First-principles data

1. tetragonal MoFeGa (space group I4mm), (100)-oriented surface, 4.3 Å slab: revPBE (remark: doubtful) density of states within about 0.2 eV of the Fermi level 1.343 states/eV per atom
2. hexagonal TaP (space group P-6m2): PBEsol density of states within about 0.2 eV of the Fermi level 0.147 states/eV per atom
3. orthorhombic MgAgN (space group Pnma), (010)-oriented surface, 5.4 Å slab: PBEsol (remark: doubtful) density of states within about 0.2 eV of the Fermi level 0.276 states/eV per atom
4. orthorhombic CrB4 (space group Immm), (110)-oriented surface, 9.7 Å slab: r2SCAN density of states within about 0.2 eV of the Fermi level 0.315 states/eV per atom
5. dhcp Al (space group P63/mmc), (10-10) surface, 9.9 Å film: LDA (remark: doubtful) density of states within about 0.2 eV of the Fermi level 0.510 states/eV per atom
6. monoclinic AgCu6 (space group C2/m), (001)-oriented surface, 5.7 Å slab: r2SCAN density of states within about 0.2 eV of the Fermi level 0.305 states/eV per atom
7. heazlewoodite (Ni3S2), (0001)-oriented surface, 9.5 Å slab: PBE density of states within about 0.2 eV of the Fermi level 0.942 states/eV per atom
8. orthorhombic VMo3 (space group Cmmm), (010)-oriented surface, 4.4 Å slab: PBEsol density of states within about 0.2 eV of the Fermi level 1.118 states/eV per atom